| Formula | Space group | System | Theory | Atomic volume [Å³/atom] |
|---|---|---|---|---|
| Mg2ZnO3 | P-6m2 | +1.2% uniaxial strain along [1-100] | rigid-ion Morse (force field) | 11.1 |
| AlGaSb2 | No. 123 | - | PBE+D3 | 23.9 |
| Al2N4NbO2Ta | No. 1 | -1% isotropic strain within the (001) plane | SevenNet-l3i5+D3(BJ) (machine-learned potential) | 16.3 |
| BiTeCl | P63mc | +1.5% biaxial strain in the (0001) plane | PET-OMat-S+D3(BJ) (machine-learned potential) | 33.1 |
| CdP2Sn | No. 156 | under uniaxial strain of +0.5% in the [11-20] direction | PET-MAD-S 1.6 (machine-learned potential) | 25.8 |
| MgO4Zn3 | No. 38 | under uniaxial strain of -3% in the [010] direction | WC | 12.2 |
| AlIn3As4 | P-43m | - | LDA | 26.1 |
| Al3GaO6 | No. 8 | +0.75% isotropic strain within the (001) plane | PET-MAD-S 1.6 (machine-learned potential) | 9.8 |